Crystal  System  Theory  Remark  Enthalpy of reaction at 298 K [eV]
the reaction 3 AlH3(N(CH3)3)(g) + WF6(g) → W(s) + 3 AlHF2(g) + 3 N(CH3)3(g) + 3 H2(g)  -  ωB97M(2) with measured sublimation enthalpies  the same calculation in ωB97M-V missed its lab check  -4.18
reaction Mo(N(CH3)2)4(g) + 4 NH3(g) → Mo(s) + 8 HCN(g) + 14 H2(g)  -  ωB97M-V with measured sublimation enthalpies  this method missed its lab check  12.46
reaction Ir(hfac)(CO)2(g) + HCOOH(g) → Ir(s) + 2 CF3CHO(g) + 4 CO(g) + 1/2 H2(g)  hfac: hexafluoroacetylacetonate  ωB97M-V with measured sublimation enthalpies  this method missed its lab check  2.76
the reaction MoCl4(g) + 4 SiH3N(CH3)2(g) → MoSi2(s) + 4 CH3NCH2(g) + 2 SiCl2(g) + 8 H2(g)  -  ωB97M-V with measured sublimation enthalpies and rev-vdW-DF2's formation energy of the solid  this method missed its lab check  3.11